Compound & System & Functional & Remark & Result \\
\hline
gas-phase OA reaction Ir(hfac)(CO)2 + HI ⟶ IrH(hfac)I(CO)2 & hfac: hexafluoroacetylacetonate & transition-state theory with Eckart tunneling on PW6B95-D3(BJ)//ωB97X-D3(BJ) & the same calculation in ωB97M-V missed its lab check on rates; may be far slower at low pressure & log₁₀[k∞(100 °C)/(cm³ molec⁻¹ s⁻¹)] -18.4; log₁₀[k∞(200 °C)/(cm³ molec⁻¹ s⁻¹)] -17.4; log₁₀[k∞(300 °C)/(cm³ molec⁻¹ s⁻¹)] -16.7; log₁₀[k∞(400 °C)/(cm³ molec⁻¹ s⁻¹)] -16.3 \\
reaction HfF4(g) + SiHCl3(g) → Hf(SiCl3)F3(g) + HF(g) & - & transition-state theory with Eckart tunneling on CCSD(T)//ωB97X-D3(BJ) & not checked against measurements; its basis overbinds saddles with such heavy atoms, so the barrier is probably too low & log₁₀[k∞(100 °C)/(cm³ molec⁻¹ s⁻¹)] -42.6; log₁₀[k∞(200 °C)/(cm³ molec⁻¹ s⁻¹)] -36.6; log₁₀[k∞(300 °C)/(cm³ molec⁻¹ s⁻¹)] -32.6; log₁₀[k∞(400 °C)/(cm³ molec⁻¹ s⁻¹)] -29.8 \\
gas-phase protolysis Ru(CH3)Cp(CO)2 + CH3OH → Ru(CH3O)Cp(CO)2 + CH4 & - & transition-state theory with Eckart tunneling on r²SCAN-D4//ωB97X-D3(BJ) & the same calculation in ωB97M-V missed its lab check on rates & log₁₀[k∞(100 °C)/(cm³ molec⁻¹ s⁻¹)] -34.6; log₁₀[k∞(200 °C)/(cm³ molec⁻¹ s⁻¹)] -30.5; log₁₀[k∞(300 °C)/(cm³ molec⁻¹ s⁻¹)] -27.8; log₁₀[k∞(400 °C)/(cm³ molec⁻¹ s⁻¹)] -25.8 \\
vapor-phase abstraction reaction of Ta(CH3)3Cl2 with hydrogen atoms producing Ta(CH2)(CH3)2Cl2 and H2 & - & transition-state theory with Eckart tunneling on PW6B95-D3(BJ)//ωB97X-D3(BJ) & not checked against measurements & log₁₀[k∞(100 °C)/(cm³ molec⁻¹ s⁻¹)] -12.6; log₁₀[k∞(200 °C)/(cm³ molec⁻¹ s⁻¹)] -12.1; log₁₀[k∞(300 °C)/(cm³ molec⁻¹ s⁻¹)] -11.7; log₁₀[k∞(400 °C)/(cm³ molec⁻¹ s⁻¹)] -11.4 \\
exchange reaction AlH2(CH3)(g) + SiH4(g) → AlH3(g) + SiH3CH3(g) & - & transition-state theory with Eckart tunneling on CCSD(T)//ωB97X-D3(BJ) & not checked against measurements & log₁₀[k∞(100 °C)/(cm³ molec⁻¹ s⁻¹)] -27.6; log₁₀[k∞(200 °C)/(cm³ molec⁻¹ s⁻¹)] -24.6; log₁₀[k∞(300 °C)/(cm³ molec⁻¹ s⁻¹)] -22.6; log₁₀[k∞(400 °C)/(cm³ molec⁻¹ s⁻¹)] -21.2 \\
the gas-phase ligand exchange In(CH3)3 + BBr3 → In(CH3)2Br + BBr2CH3 & - & transition-state theory with Eckart tunneling on PBE0-D3(BJ)//ωB97X-D3(BJ) & not checked against measurements & log₁₀[k∞(100 °C)/(cm³ molec⁻¹ s⁻¹)] -17.7; log₁₀[k∞(200 °C)/(cm³ molec⁻¹ s⁻¹)] -17.3; log₁₀[k∞(300 °C)/(cm³ molec⁻¹ s⁻¹)] -16.9; log₁₀[k∞(400 °C)/(cm³ molec⁻¹ s⁻¹)] -16.7 \\
protolytic elimination of HF from Pt(NH2)2F4 + NH3 to form Pt(NH2)3F3 in the gas phase & - & transition-state theory with Eckart tunneling on ωB97M-V//ωB97X-D3(BJ) & this method missed its lab check on rates; spin-contaminated; a species has a lower, rearranged form; part of the path wasn't followed, so the barrier may be higher & log₁₀[k∞(100 °C)/(cm³ molec⁻¹ s⁻¹)] -25.8; log₁₀[k∞(200 °C)/(cm³ molec⁻¹ s⁻¹)] -23.4; log₁₀[k∞(300 °C)/(cm³ molec⁻¹ s⁻¹)] -21.9; log₁₀[k∞(400 °C)/(cm³ molec⁻¹ s⁻¹)] -20.8 \\
protolytic elimination of HF from SiF4 + HBr to form SiBrF3 in the gas phase & - & transition-state theory with Eckart tunneling on PBE0-D3(BJ)//ωB97X-D3(BJ) & the same calculation in ωB97M-V missed its lab check on rates & log₁₀[k∞(100 °C)/(cm³ molec⁻¹ s⁻¹)] -33.6; log₁₀[k∞(200 °C)/(cm³ molec⁻¹ s⁻¹)] -29.1; log₁₀[k∞(300 °C)/(cm³ molec⁻¹ s⁻¹)] -26.1; log₁₀[k∞(400 °C)/(cm³ molec⁻¹ s⁻¹)] -24.0 \\
formation of Pt(C2H5)I(PF3)3 from Pt(PF3)3 and CH3CH2I by gas-phase oxidative addition & - & transition-state theory with Eckart tunneling on PBE0-D3(BJ)//ωB97X-D3(BJ) & the same calculation in ωB97M-V missed its lab check on rates; may be far slower at low pressure; backside and radical paths weren't searched & log₁₀[k∞(100 °C)/(cm³ molec⁻¹ s⁻¹)] -29.0; log₁₀[k∞(200 °C)/(cm³ molec⁻¹ s⁻¹)] -26.1; log₁₀[k∞(300 °C)/(cm³ molec⁻¹ s⁻¹)] -24.2; log₁₀[k∞(400 °C)/(cm³ molec⁻¹ s⁻¹)] -22.8 \\
gas-phase OA reaction Ir(hfac)(CO)2 + HCl ⟶ IrH(hfac)Cl(CO)2 & hfac: hexafluoroacetylacetonate & transition-state theory with Eckart tunneling on r²SCAN-D4//ωB97X-D3(BJ) & the same calculation in ωB97M-V missed its lab check on rates; may be far slower at low pressure & log₁₀[k∞(100 °C)/(cm³ molec⁻¹ s⁻¹)] -21.5; log₁₀[k∞(200 °C)/(cm³ molec⁻¹ s⁻¹)] -19.7; log₁₀[k∞(300 °C)/(cm³ molec⁻¹ s⁻¹)] -18.6; log₁₀[k∞(400 °C)/(cm³ molec⁻¹ s⁻¹)] -17.7 \\
the gas-phase addition Mo((CH3)3CN)2Cl2 + NH3 → Mo((CH3)3CNH)((CH3)3CN)(NH2)Cl2 & - & transition-state theory with Eckart tunneling on PBE0-D3(BJ)//ωB97X-D3(BJ) & not checked against measurements; may be far slower at low pressure & log₁₀[k∞(100 °C)/(cm³ molec⁻¹ s⁻¹)] -24.5; log₁₀[k∞(200 °C)/(cm³ molec⁻¹ s⁻¹)] -22.5; log₁₀[k∞(300 °C)/(cm³ molec⁻¹ s⁻¹)] -21.0; log₁₀[k∞(400 °C)/(cm³ molec⁻¹ s⁻¹)] -19.9 \\
protolytic elimination of H2 from SiHFI2 + HF to form SiF2I2 in the gas phase & - & transition-state theory with Eckart tunneling on PW6B95-D3(BJ)//ωB97X-D3(BJ) & the same calculation in ωB97M-V missed its lab check on rates & log₁₀[k∞(100 °C)/(cm³ molec⁻¹ s⁻¹)] -31.5; log₁₀[k∞(200 °C)/(cm³ molec⁻¹ s⁻¹)] -27.7; log₁₀[k∞(300 °C)/(cm³ molec⁻¹ s⁻¹)] -25.2; log₁₀[k∞(400 °C)/(cm³ molec⁻¹ s⁻¹)] -23.4 \\
protolytic elimination of CH4 from WH(CH3)5 + H2 to form WH2(CH3)4 in the gas phase & - & transition-state theory with Eckart tunneling on PBE0-D3(BJ)//ωB97X-D3(BJ) & the same calculation in ωB97M-V missed its lab check on rates & log₁₀[k∞(100 °C)/(cm³ molec⁻¹ s⁻¹)] -16.3; log₁₀[k∞(200 °C)/(cm³ molec⁻¹ s⁻¹)] -15.6; log₁₀[k∞(300 °C)/(cm³ molec⁻¹ s⁻¹)] -15.0; log₁₀[k∞(400 °C)/(cm³ molec⁻¹ s⁻¹)] -14.7 \\
gas-phase protolysis Sc(Me-amd)Cp2 + CH3OH → Sc(CH3O)Cp2 + HMe-amd & HMe-amd: N,N'-dimethylacetamidine, Me-amd: N,N'-dimethylacetamidinate & transition-state theory with Eckart tunneling on PBE0-D3(BJ)//ωB97X-D3(BJ) & the same calculation in ωB97M-V missed its lab check on rates; overstated, as the saddle lies below the reactants & log₁₀[k∞(100 °C)/(cm³ molec⁻¹ s⁻¹)] -15.2; log₁₀[k∞(200 °C)/(cm³ molec⁻¹ s⁻¹)] -15.3; log₁₀[k∞(300 °C)/(cm³ molec⁻¹ s⁻¹)] -15.4; log₁₀[k∞(400 °C)/(cm³ molec⁻¹ s⁻¹)] -15.4 \\
protolytic elimination of CH3OH from SiH2(OCH3)2 + H2 to form SiH3OCH3 in the gas phase & - & transition-state theory with Eckart tunneling on CCSD(T)//ωB97X-D3(BJ) & the same calculation in ωB97M-V missed its lab check on rates & log₁₀[k∞(100 °C)/(cm³ molec⁻¹ s⁻¹)] -43.5; log₁₀[k∞(200 °C)/(cm³ molec⁻¹ s⁻¹)] -36.8; log₁₀[k∞(300 °C)/(cm³ molec⁻¹ s⁻¹)] -32.5; log₁₀[k∞(400 °C)/(cm³ molec⁻¹ s⁻¹)] -29.4 \\
protolytic elimination of HBr from BBr2OH + H2O to form BBr(OH)2 in the gas phase & - & transition-state theory with Eckart tunneling on CCSD(T)//ωB97X-D3(BJ) & the same calculation in ωB97M-V missed its lab check on rates; its basis overbinds saddles with such heavy atoms, so the barrier is probably too low & log₁₀[k∞(100 °C)/(cm³ molec⁻¹ s⁻¹)] -19.2; log₁₀[k∞(200 °C)/(cm³ molec⁻¹ s⁻¹)] -18.1; log₁₀[k∞(300 °C)/(cm³ molec⁻¹ s⁻¹)] -17.3; log₁₀[k∞(400 °C)/(cm³ molec⁻¹ s⁻¹)] -16.7 \\
gas-phase protolysis WH2Cp2 + CH3CH2OH → WH2(CH3CH2O)Cp + CpH & - & transition-state theory with Eckart tunneling on PBE0-D3(BJ)//ωB97X-D3(BJ) & the same calculation in ωB97M-V missed its lab check on rates; part of the path wasn't followed, so the barrier may be higher & log₁₀[k∞(100 °C)/(cm³ molec⁻¹ s⁻¹)] -34.3; log₁₀[k∞(200 °C)/(cm³ molec⁻¹ s⁻¹)] -30.3; log₁₀[k∞(300 °C)/(cm³ molec⁻¹ s⁻¹)] -27.6; log₁₀[k∞(400 °C)/(cm³ molec⁻¹ s⁻¹)] -25.8 \\
protolytic elimination of HBr from Ti(CH3O)2Br2 + CH3OH to form Ti(CH3O)3Br in the gas phase & - & transition-state theory with Eckart tunneling on PBE0-D3(BJ)//ωB97X-D3(BJ) & the same calculation in ωB97M-V missed its lab check on rates & log₁₀[k∞(100 °C)/(cm³ molec⁻¹ s⁻¹)] -15.0; log₁₀[k∞(200 °C)/(cm³ molec⁻¹ s⁻¹)] -15.0; log₁₀[k∞(300 °C)/(cm³ molec⁻¹ s⁻¹)] -15.0; log₁₀[k∞(400 °C)/(cm³ molec⁻¹ s⁻¹)] -14.9 \\
gas-phase ligand exchange NiH(tmeda)Cl + BH3 → NiH2(tmeda) + BH2Cl & tmeda: tetramethylethylenediamine & transition-state theory with Eckart tunneling on r²SCAN-D4//ωB97X-D3(BJ) & not checked against measurements; in ωB97M-V at 300 °C it's limited by the products' separation, so only an upper bound; a ground state's spin is unsure; needs a change of spin, so may be far slower; overstated, as the saddle lies below the reactants; the pair may be trapped as a complex & log10(k∞/cm³ molecule⁻¹ s⁻¹) at 100 °C on the triplet surface -12.8; log10(k∞/cm³ molecule⁻¹ s⁻¹) at 200 °C on the triplet surface -12.2; log10(k∞/cm³ molecule⁻¹ s⁻¹) at 300 °C on the triplet surface -12.1; log10(k∞/cm³ molecule⁻¹ s⁻¹) at 400 °C on the triplet surface -12.0 \\
gas-phase protolysis NbH3Cp2 + HI → NbH2Cp2I + H2 & - & transition-state theory with Eckart tunneling on PBE0-D3(BJ)//ωB97X-D3(BJ) & the same calculation in ωB97M-V missed its lab check on rates & log₁₀[k∞(100 °C)/(cm³ molec⁻¹ s⁻¹)] -17.7; log₁₀[k∞(200 °C)/(cm³ molec⁻¹ s⁻¹)] -16.6; log₁₀[k∞(300 °C)/(cm³ molec⁻¹ s⁻¹)] -15.8; log₁₀[k∞(400 °C)/(cm³ molec⁻¹ s⁻¹)] -15.2 \\
gas-phase reaction Hf(CH3O)(MeCp)2(CH3) + SiH(NH2)3 → HfH(MeCp)2(CH3) + Si(NH2)3(OCH3) & second reactant: a molecular model of a hydride on nitride; surface modeled: silicon nitride & transition-state theory with Eckart tunneling on r²SCAN-D4//ωB97X-D3(BJ) & not checked against measurements; part of the path wasn't followed, so the barrier may be higher & log₁₀[k∞(100 °C)/(cm³ molec⁻¹ s⁻¹)] -20.3; log₁₀[k∞(200 °C)/(cm³ molec⁻¹ s⁻¹)] -19.6; log₁₀[k∞(300 °C)/(cm³ molec⁻¹ s⁻¹)] -19.1; log₁₀[k∞(400 °C)/(cm³ molec⁻¹ s⁻¹)] -18.7 \\
gas-phase Rh(hfac)(CO) + CH3OH oxidative addition yielding RhH(CH3O)(hfac)(CO) & hfac: hexafluoroacetylacetonate & transition-state theory with Eckart tunneling on r²SCAN-D4//ωB97X-D3(BJ) & the same calculation in ωB97M-V missed its lab check on rates; may be far slower at low pressure & log₁₀[k∞(100 °C)/(cm³ molec⁻¹ s⁻¹)] -11.4; log₁₀[k∞(200 °C)/(cm³ molec⁻¹ s⁻¹)] -12.1; log₁₀[k∞(300 °C)/(cm³ molec⁻¹ s⁻¹)] -12.5; log₁₀[k∞(400 °C)/(cm³ molec⁻¹ s⁻¹)] -12.8 \\
protolytic elimination of HF from IrF6 + PH3 to form Ir(PH2)F5 in the gas phase & - & transition-state theory with Eckart tunneling on PW6B95-D3(BJ)//ωB97X-D3(BJ) & the same calculation in ωB97M-V missed its lab check on rates; needs a change of spin, so may be far slower; a path in another spin may be far faster; strong spin-orbit coupling is left out & log10 of the second-order rate constant (cm^3 molecule^-1 s^-1) for the S = 3/2 pathway at 100 °C in the infinite-pressure limit -14.4; log10 of the second-order rate constant (cm^3 molecule^-1 s^-1) for the S = 3/2 pathway at 200 °C in the infinite-pressure limit -13.6; log10 of the second-order rate constant (cm^3 molecule^-1 s^-1) for the S = 3/2 pathway at 300 °C in the infinite-pressure limit -13.0; log10 of the second-order rate constant (cm^3 molecule^-1 s^-1) for the S = 3/2 pathway at 400 °C in the infinite-pressure limit -12.6 \\
the gas-phase protolysis GeCl2(OH)2 + H2O → GeCl(OH)3 + HCl & - & transition-state theory with Eckart tunneling on r²SCAN-D4//ωB97X-D3(BJ) & the same calculation in ωB97M-V missed its lab check on rates; part of the path wasn't followed, so the barrier may be higher & log₁₀[k∞(100 °C)/(cm³ molec⁻¹ s⁻¹)] -20.5; log₁₀[k∞(200 °C)/(cm³ molec⁻¹ s⁻¹)] -19.3; log₁₀[k∞(300 °C)/(cm³ molec⁻¹ s⁻¹)] -18.4; log₁₀[k∞(400 °C)/(cm³ molec⁻¹ s⁻¹)] -17.8 \\